DFT results

bixbyite In₂O₃ [Ia3̄, cubic], ruthenium atom occupying an indium lattice site, site In (S₆), q = +2, 3 unpaired spins by r2SCAN meta-GGA → on-site IFC of Ru (softest axis) 24.4 eV/Å², on-site force constant of Ru along the intermediate principal axis 33.9 eV/Å², on-site force constant of Ru along the stiffest direction 33.9 eV/Å²